PBEsol0 gives SnGe₃S₂Se₂ (#6) (uniaxial strain ε = -1.2% along [010]) a calculated smallest direct gap of 2.317 eV.
DFT-PBE gives SrS (#225) (at the lattice parameters of SrSe) a mean distance to the nearest neighbour of 3.151 Å and a mean distance from the S site to its 6 nearest neighbours of 3.151 Å.
MACE-MPA-0 (machine-learned potential) predicts that NaGe₅ (#113) (uniaxial strain ε = -1% along [110]) has a volume of 21.7 Å³/atom.
DFT-PBE predicts that Ge₃Sn₃N₈ (#6) (uniaxial strain ε = -2% along [001]) (remark: doubtful) has a hole mass (harmonic mean over directions) of 1.385 m_e.